Simulation summary

baddeleyite (zirconia), complex formed by an O monovacancy and a substitutional Ga impurity at the Zr site (VO–GaZr), charge -2, spin 1/2, on the O site with 3 Zr at a mean 2.09 Å, about C1 symmetry, nucleus: Zr with 6 O at 2.11 to 2.26 Å, with the most spin / HSE06 (remark: hardly checked against measurements for such a metal; much of the isotropic part may be the PAW potential's error; the isotropic part is numerically unsure by about 3 MHz; the orbital term is left out, and may be large; the isotropic part lacks core polarization) / isotropic component of the ⁹¹Zr hyperfine tensor 69.1 MHz
a-InGaO (In:Ga = 2:1), O atom (neighbours Ga at 1.86 Å (which has 4 O), In at 2.11 Å (5 O), In at 2.11 Å (6 O); 2.78 Å from the defect) at an O vacancy (charge +2; the missing O was bonded to 3 In and 1 Ga; nearest metals In at 2.4 Å, Ga at 2.5 Å, In at 2.5 Å, In at 2.6 Å and Ga at 3.3 Å), 1 eV broadening, energy scale calibrated to ZnO's measured peak / LAK with a full core hole on r2SCAN geometries (remark: not checked against measurements; a learned potential made the glass; includes a lasting rearrangement of the glass) / cross section at the 1st of 4 maxima in the O K-edge NEXAFS spectrum 1.00 Mb / absolute height of the 2nd of 4 peaks in the oxygen K-edge absorption spectrum 0.70 Mb / O K-edge XANES peak cross-section (peak 3 of 4) 0.79 Mb / O K-edge NEXAFS peak height (absolute cross section, 4th of 4 peaks) 0.52 Mb
interstitial H near the interface of Al2O3 on As-terminated GaAs(001), 1.0 Å into the GaAs from interface 2, the lower As-terminated (001) face of GaAs against Al2O3, bonded to 1 As at charge +1, bonded to 1 As at charge -1 / HSE06 (remark: one site in one model; this method missed its lab check) / effective correlation energy U (negative for negative-U behavior), charge state 0 -0.48 eV
IGZO (InGaZnO₄) (#10), Tc dopant on a Ga site, Ga and Zn ordered in rows, charge 0, spin 2, about Cs symmetry, nucleus: Tc with 5 O at 2.00 to 2.20 Å, part of the defect and with the most spin / r2SCAN on HSE06 geometries (remark: transition-metal guests' couplings missed their lab check; the orbital term is left out, and may be large) / ⁹⁹Tc Fermi contact coupling -224 MHz / ⁹⁹Tc dipolar hyperfine constant b (A∥ = a + 2b) -25.8 MHz
inward hopping of F atoms at the CoSi(100) surface with Co/Si termination, the most weakly bound atom of an adsorbed layer of 5.1 F atoms/nm² (4 per cell), with the others left on the surface, from its most stable site on the surface to that up to 2.15 Å deep / RPBE on rescaled rev-vdW-DF2 geometries (remark: not checked against measurements; the saddle leads to a state with another adatom moved) / ZPE-uncorrected overall barrier 4.90 eV
amorphous In-Zn oxide (In:Zn = 1:5), O atom (neighbours Zn at 1.87 Å (which has 4 O), Zn at 1.89 Å (4 O), In at 2.02 Å (6 O); 2.35 Å from the defect) at an O vacancy holding two H (charge 0; as two H on metals; the missing O was bonded to 2 In and 2 Zn; nearest metals Zn at 2.1 Å, Zn at 2.1 Å, In at 2.2 Å, In at 2.8 Å and Zn at 3.2 Å) / LAK ΔSCF on r2SCAN geometries (remark: not checked against measurements; a learned potential made the glass) / O 1s chemical shift in binding energy, referenced to the average of all O sites in the defect-free film -0.83 eV
perovskite CaTiO3 with 2 Gd for Ca and 1 Ca vacancy in 8 formula units, lowest arrangement found, stress-free, space group Pm, pseudocubic axes a ≤ b ≤ c / PBEsol on r2SCAN+rVV10 geometries (remark: this method missed its lab check) / ε∞,aa 6.17 / relative permittivity at optical frequencies for E ∥ b 6.02 / optical-frequency dielectric constant for E ∥ c 6.09
α-alumina, complex formed by a substitutional Zr impurity at the Al site and a substitutional Si impurity at the Al site (ZrAl–SiAl), charge -2 / r²SCAN / average Bader charge of 3 O atoms 2.0 Å from the defect center -1.52 e / average Bader charge of 3 O atoms 2.5 Å from the defect center -1.69 e / average Bader charge of 3 Al atoms 3.3 Å from the defect center 2.50 e / average Bader charge of 3 O atoms 3.3 Å from the defect center -1.62 e / Bader atomic charge at a single Al site (distance to defect centre: 3.7 Å) 2.38 e / Bader atomic charge at a single O site (distance to defect centre: 4.2 Å) -1.69 e
amorphous mixed oxide of indium, gallium and zinc in the atomic proportions 2:1:3, O atom (bonded to 1 In, 1 Ga and 1 Zn at 1.84 to 2.11 Å), defect-free, quenched sample 6 / LAK on r2SCAN geometries (remark: such values missed their lab check; a learned potential made the glass) / ¹⁷O NMR quadrupolar coupling parameter C_Q -5.09 MHz
*N₂H₄ → *NH₂NH + *H on NH*-precovered Ru(101̄5), 8.9 NH* nm⁻², 1.35 nm² cell / r2SCAN+rVV10//rev-vdW-DF2 (remark: the same calculation in rev-vdW-DF2 missed its lab check on clean surfaces' barriers) / activation energy from the adsorbed reactant 0.76 eV / reverse barrier height, Eb,rev, from products at infinite separation on the surface 0.91 eV / transition-state energy relative to that on the clean surface, both referenced to the gas phase 0.96 eV
calcium fluoride (CaF₂) (Fm3̄m), Bᵢ diffusion, path: the lowest for long-range travel, charge -1 / PBEsol (remark: not checked against measurements) / migration energy barrier 1.13 eV
reaction H2* + Br* → HBr* + H* on Sc/Si-terminated ScSi(010) (axes c < a < b) / rev-vdW-DF2 (remark: not checked against measurements) / reaction energy with each species adsorbed separately 2.04 eV
gallium arsenide (GaAs), complex formed by a Ga monovacancy and a substitutional Se impurity at the As site (VGa–SeAs), charge -2, atom: As with 3 Ga at 2.42 to 2.43 Å, 2.2 Å from the defect / r2SCAN ΔSCF (remark: such values missed their lab check; one k-point can split like atoms by about 0.3 eV) / As 3d core-level shift relative to the perfect crystal -1.13 eV / As 3d BE shift due to initial-state effects, relative to the perfect lattice -1.11 eV / screening contribution to the As 3d binding-energy shift with respect to the pristine crystal -0.02 eV
initially bare ZrN(100), after adsorbing 4.8 I per nm², reaction HI(g) → I(surface) + 1/2 H2(g), 0.84 nm² cell / rev-vdW-DF2//r2SCAN+rVV10 (remark: not checked against measurements) / mean ΔE_rxn from zero up to this coverage -2.16 eV
gaseous Fe(iPr-amd)2, name: bis(N,N'-diisopropylacetamidinato)iron / ωB97M-V without VV10//ωB97X-D3(BJ) / dipole moment μ 0.06 D
amorphous Ga-Zn oxide (Ga:Zn = 5:1), Ga atom (bonded to 5 O; 2.51 Å from the defect) at interstitial H (charge -1; as a hydroxyl; nearest metals Zn at 2.5 Å, Ga at 2.5 Å, Zn at 2.6 Å, Ga at 2.8 Å and Ga at 3.0 Å) / LAK on r2SCAN geometries (remark: such values missed their lab check; a learned potential made the glass; metals trap two of the electrons) / C_Q (e²qQ/h) of ⁷¹Ga 25.1 MHz